{"compound": "rhombohedral YOF", "space_group": "R-3m", "system": "N on O's site", "method": "DFT (r2SCAN)", "remark": "this charge state isn't settled", "local magnetic moment on the N atom in charge state +4, within its PAW sphere [μ_B]": 0.42, "local magnetic moment on the N atom in charge state +2, within its PAW sphere [μ_B]": 0.47, "local magnetic moment on the N atom in charge state 0, within its PAW sphere [μ_B]": 0.53}